{"compound": "ordered Ba0.5Ca0.5TaO3", "space_group": "P4/mmm", "system": "at 10 GPa", "method": "r2SCAN meta-GGA", "D(E) averaged from about 0.2 eV below to about 0.2 eV above EF [states/eV per atom]": 0.228}
{"compound": "NiZnSn2", "space_group": "P-3m1", "system": "at 7.5 GPa", "method": "DFT-LDA", "D(E) averaged from about 0.2 eV below to about 0.2 eV above EF [states/eV per atom]": 0.336, "mean magnitude of the group velocity on the Fermi surface [10⁵ m/s]": 9.699}
{"compound": "Pt3Ge2", "space_group": "Cmcm", "method": "DFT (PBE)", "D(E) averaged from about 0.2 eV below to about 0.2 eV above EF [states/eV per atom]": 0.395}
{"compound": "MnNi2Zn", "space_group": "Pmmm", "system": "+1.5% shear strain between [010] and [100]", "method": "WC", "D(E) averaged from about 0.2 eV below to about 0.2 eV above EF [states/eV per atom]": 0.449, "mean magnitude of the group velocity on the Fermi surface [10⁵ m/s]": 4.431, "spin polarisation of the electronic states near the Fermi level [%]": 4.79, "maximum spin magnetic moment on a single atom [μ_B]": 3.331}
{"compound": "TaHfS3Te", "space_group": "P3m1", "system": "at 0.5 GPa", "method": "r2SCAN+D3(BJ)", "D(E) averaged from about 0.2 eV below to about 0.2 eV above EF [states/eV per atom]": 0.491}
{"compound": "Pd6AlBBi", "space_group": "P-6", "system": "-3.6% uniaxial strain along [0001]", "method": "DFT (PBEsol)", "D(E) averaged from about 0.2 eV below to about 0.2 eV above EF [states/eV per atom]": 0.326, "elastic strain energy [meV/atom]": 8.147, "stress along the uniaxial loading direction (positive for tension) [GPa]": -5.011}
{"compound": "NiAs-type PtSn", "system": "-0.5% uniaxial strain along [0001]", "method": "LAK", "D(E) averaged from about 0.2 eV below to about 0.2 eV above EF [states/eV per atom]": 0.334, "mean magnitude of the group velocity on the Fermi surface [10⁵ m/s]": 10.90}
{"compound": "NbSeTe", "space_group": "P63mc", "method": "DFT-LDA", "D(E) averaged from about 0.2 eV below to about 0.2 eV above EF [states/eV per atom]": 1.019}
{"compound": "V6GaGe", "space_group": "Pm-3", "system": "+1% biaxial strain in the (001) plane", "method": "DFT (PBEsol)", "D(E) averaged from about 0.2 eV below to about 0.2 eV above EF [states/eV per atom]": 1.611, "maximum spin magnetic moment on a single atom [μ_B]": 0.000, "elastic strain energy [meV/atom]": 1.067, "average in-plane stress (tensile positive) [GPa]": 1.619}
{"compound": "Pd3IrPt2Ge3", "space_group": "Pm", "system": "-3% biaxial strain in the (010) plane", "method": "r2SCAN+rVV10", "D(E) averaged from about 0.2 eV below to about 0.2 eV above EF [states/eV per atom]": 0.264}
{"compound": "ordered NiGe0.25Si0.75", "space_group": "Pm", "system": "+1.5% uniaxial strain along [001]", "method": "optB88-vdW", "D(E) averaged from about 0.2 eV below to about 0.2 eV above EF [states/eV per atom]": 0.281}
{"compound": "Cu5Zn", "space_group": "P-3m1", "system": "+2.4% biaxial strain in the (11-20) plane", "method": "DFT (PBE)", "D(E) averaged from about 0.2 eV below to about 0.2 eV above EF [states/eV per atom]": 0.293}